Formula & Symmetry & Theory & Remark & κ$_{e}$ (Wiedemann–Franz, 300 K) [W/m·K] & Bulk modulus divided by modulus of rigidity & Longitudinal speed of sound [km/s] & Transverse elastic wave velocity v$_{t}$ [km/s] & Debye-averaged speed of sound [km/s] & θ$_{Debye}$ [K] & Glass limit of κ$_{lat}$ [W/m·K] \\
\hline
Ho$_{3}$Ni$_{6}$Al$_{2}$ & Im$\bar{3}$m & r2SCAN meta-GGA & metallic, and in good metals electrons carry most of the heat & 12 & 1.92 & 4.68 & 2.59 & 2.89 & 344 & 0.88 \\